DFT results

Sb2Te2Se, sheet, +2% biaxial strain in its plane
functional: PET-OMAD-S (machine-learned potential)
strain energy: 2.882 meV per atom
mean normal membrane stress (tension positive): 0.522 N/m

Hf₂Ti₅N₇ (Immm), -1.2% (001) biaxial strain
functional: PBEsol
mean density of states in a window of roughly ±0.4 eV centred on EF: 0.378 states/eV per atom
strain energy: 5.563 meV per atom
mean in-plane stress (negative in compression): -7.308 GPa

In₂AlNSb₂ (I4̄m2), -2% (001) biaxial strain
functional: LAK
mean density of states in a window of roughly ±0.2 eV centred on EF: 0.229 states/eV per atom
mean in-plane stress (negative in compression): -1.643 GPa

Pt4GeV (P-6m2), +2.4% biaxial strain in the (0001) plane, other dimensions held
functional: LDA
mean density of states in a window of roughly ±0.2 eV centred on EF: 0.957 states/eV per atom
spin polarization P close to the Fermi level: 33.10 %
maximum local spin moment: 1.091 μB